With DFT-PBEsol, we obtain for V<sub>2</sub>S<sub>3</sub> (R-3c, rhombohedral) (at 2 GPa) a near-Fermi-level density of states (DOS, window half-width ≈ 0.2 eV) of 0.462 states/eV per atom.
Calculations on MgYZnGe<sub>2</sub> (P3m1, trigonal) with DFT (r2SCAN) yield a (ρλ)_c of 15.28 10⁻¹⁶ Ω m².
Calculations on TeO3 (R-3c) (at 8 GPa) with DFT (r2SCAN) yield a lowest optical phonon frequency at Γ (imaginary shown as negative) of 233.1 cm^-1, a directionally averaged lattice thermal conductivity κ<sub>L</sub> at 300 K of 75.08 W/(m K), a phonon thermal conductivity perpendicular to the c-axis at 300 K of 63.58 W/(m K), a κ<sub>L</sub> along the c axis at 300 K of 98.10 W/(m K) and a κ<sub>l</sub>,avg (300 K, no isotope scattering) of 78.42 W/(m K).
Calculations on AcHgO<sub>6</sub>I (P312, trigonal) (+3% biaxial strain in (0001), no Poisson relaxation) with DFT-PBEsol (remark: doubtful) yield an average high-frequency dielectric constant of 4.358 and an isotropically averaged refractive index n(λ → ∞) of 2.087.
Calculations on Nb<sub>3</sub>W (Pm-3n, cubic) (+3.38% shear, axes [001] and [110]) with hybrid DFT (HSE06) yield a lowest optical phonon frequency at Γ (imaginary shown as negative) of 84.41 cm^-1.
With PBEsol+D3(BJ), we obtain for BaLuO<sub>6</sub>I (P312, trigonal) (remark: doubtful) a hole effective mass (harmonic mean over directions) of 5.738 m0.
Calculations on 4H-Ag (P63/mmc) with DFT (LDA) yield a lowest optical phonon frequency at Γ (imaginary shown as negative) of 54.11 cm^-1.
Calculations on Fe<sub>2</sub>CoPt<sub>3</sub> (P2/m, monoclinic) with PET-OMat-S (machine-learned potential) yield a bulk modulus K of 186 GPa.